DFT results

## Sc3InAlN5 [I4mm], (110) surface, 6.7 Å film
DFT-PBEsol results
EA: 2.9 eV

## Mg1 O3 Zn2 [Imm2, orthorhombic], (010) surface, slab thickness = 4.8 Å
DFT-PBEsol results
EA: 4.0 eV

## Si2N2O [Cmc21], (110) surface, 9.4 Å film
DFT-HSE06 results
EA: 2.5 eV

## Be1 Hg1 Te3 Zn1 [Cm, monoclinic], (010) surface, slab thickness = 8.5 Å
DFT-r2SCAN results
EA: 3.5 eV

## ordered MoTe1.25Se0.75, two-dimensional structure
DFT-PBEsol results
remark: doubtful
EA: 3.9 eV

## Ge3 Si2 Sn1 [P3m1, trigonal], (11-20) surface, 4.1 Å layer with hydrogen surface passivation
DFT-PBEsol results
EA: 2.8 eV

## Cl1 N1 Zr1, I on the Cl site (I_Cl) in a sheet, on 1 of 8 sublattice sites
PBE+D2 results
remark: doubtful
EA: 4.5 eV

## Sb2 Se3 [Pnma, orthorhombic], two-dimensional structure, 2L
HSE06@PBE results
EA: 4.0 eV
experiment: Sb2 Se3 (Pnma): electron affinity 4.15 eV

## ordered W0.5Mo0.5Te2 [Cm, monoclinic], two-dimensional structure, 2L
PBE+D3(BJ) results
remark: doubtful
EA: 3.7 eV

## rock-salt LaAs [Fm-3m], (001) surface, 9.2 Å film
DFT-r2SCAN results
EA: 3.6 eV

## MgZnSe2 [P3m1], (11-20) surface, 6.2 Å film
DFT-PBEsol results
EA: 3.6 eV

## Al1 Cl3 [C2/m, monoclinic], two-dimensional structure, 2L
PBE0@PBE results
EA: 1.6 eV

## GaSe, neutral Se vacancy in a sheet, 32-atom cell
DFT-PBEsol results
remark: doubtful
EA: 4.0 eV

## In2GaP3 [I-4m2], (100) surface, 6.1 Å film
HSE06@PBE results
EA: 4.6 eV

## BaGeO3 [P212121], (001) surface, 19.3 Å film
DFT-PBEsol results
EA: 1.9 eV

## Hf1 O2, thin film exposing the (100) face, approximately 10 Å thick
LAK results
EA: 3.0 eV

## 2H-WTe2, two-dimensional structure, 4L
r2SCAN+rVV10 results
EA: 3.8 eV

## MgCdTe2 [R3m], (11-20) surface, 9.3 Å film
DFT (LDA) results
EA: 4.1 eV

## β-Si3N4, (0001) surface, slab thickness = 4.4 Å
HSE06@PBE results
EA: 4.2 eV
experiment: Si3N4 (amorphous): electron affinity 2.1 eV

## Al1 As1 In2 P2 [P3m1, trigonal], (11-20) surface, slab thickness = 4.2 Å
DFT-PBE results
EA: 3.6 eV

## Ga1 In2 Sb3 Te9, two-dimensional structure
DFT (LDA) results
remark: doubtful
EA: 4.9 eV

## alpha-Al2O3, (0001) surface, slab thickness = 4.3 Å
DFT-r2SCAN results
EA: 1.8 eV
experiment: Al2O3 (amorphous): electron affinity 3 eV

## Al4 As2 P1 Sb1 [R3m, rhombohedral], (11-20) surface, slab thickness = 8.2 Å
AM05 results
EA: 4.0 eV

## Cl2 Hf1 N2 Zr1, Ti on the Zr site (Ti_Zr) in a sheet, on 1 of 4 sublattice sites
DFT-PBEsol results
remark: doubtful
EA: 4.9 eV